Calculated properties

ScGa₃Al₃N₇ (Cm, No. 8), neutral H at an interstitial site (Hᵢ), 42-atom host supercell, chemical potentials taken from the elemental phases by PET-OMat-S+D3(BJ) (machine-learned potential) → formation energy 0.64 eV
RbBa2TaO5 (Immm), (100) surface, 8.1 Å film by HSE03 → ionization energy 4.12 eV
(110)-oriented ordered W₀.₁Mo₀.₉ surface (P4/mmm, No. 123), 4.4 Å thick film by HSE06 → work function 4.53 eV
ordered Ta₀.₃₇₅Nb₀.₆₂₅N (P6̄m2, No. 187) by r²SCAN → formation energy -1.29 eV per atom
(110)-oriented Sc₅RhAu₄ surface (P4/mmm, No. 123), 7.0 Å thick film by PET-OMat-S (machine-learned potential) → surface energy 1.10 J/m²
GaAlIn₄P₃Sb₃ (Pmm2, No. 25) by PBEsol → volume 27.7 Å³ per atom
Si4CSn2Ge (P-4m2) by HSE06 → calculated band gap 0.00 eV
Sn3Se4 (R-3m), sheet, 2 layers by HSE12s → calculated band gap 0.00 eV
Ti₅Pt₄Pd (P4/mmm, No. 123) by r²SCAN → volume 15.3 Å³ per atom
(101̄0)-oriented α-UO₃ surface (P3̄m1, No. 164), 9.8 Å thick film by N12-SX → ionization energy 8.29 eV
full-Heusler TiMn2Ge (Fm-3m) by PBEsol+DMFT → largest lasting moment of a d shell in the paramagnet 0.861 μB, largest instantaneous moment of a d shell 2.087 μB, mass enhancement of the quasiparticles 1.976
MnFeSi2 (Fm-3m), Cu substituting for Mn, 1 in 8 by PBEsol → substitution energy 1.10 eV